formula; space group; system; method; remark; result
4H-SiC; P63mc; interstitial Cr diffusion, path: the lowest for long-range travel within one plane, charge +1; DFT-r2SCAN; "a change of spin could lower the barrier; the supercell may bias an open shell's anisotropy; a doubtful electronic state; not checked against measurements"; "E_m(ΔV/V_0 = -1.5%, hydrostatic strain) 3.406 eV; E_m(ΔV/V_0 = +1.5%, hydrostatic strain) 3.045 eV; migration energy at -2% biaxial strain in the (001) plane 3.136 eV; lowest migration barrier over all orientations with uniaxial stress along [100] giving -1% strain 3.189 eV"
zinc-blende GaAs; F-43m; Mn migration by the interstitial mechanism, path: the lowest for long-range travel, charge +1; DFT-r2SCAN; "a rival form or path lies close; this method missed its lab check"; "E_m(ΔV/V_0 = -1.5%, hydrostatic strain) 0.332 eV; E_m(ΔV/V_0 = +1.5%, hydrostatic strain) 0.300 eV; lowest migration barrier over all orientations under -2% biaxial strain in the (001) plane 0.318 eV; lowest migration barrier over all orientations under +2% biaxial strain in the (001) plane 0.279 eV; lowest migration barrier over all orientations with uniaxial stress along [110] giving -1% strain 0.317 eV; lowest migration barrier over all orientations with uniaxial stress along [110] giving +1% strain 0.320 eV"